DFT results

| crystal | functional | nearest Cl neighbor distance at the minimum-energy binding site [Å] | zad − z_top(clean) at the lowest-energy site [Å] | unsigned Hirshfeld spin moment of the adatom in its ground-state adsorption site [Bohr magnetons] |
|---|---|---|---|---|
| one Pb atom adsorbed on Si(111) with each topmost Si atom capped by a single Cl | r2SCAN+rVV10 | 2.84 | 0.74 | 0.00 |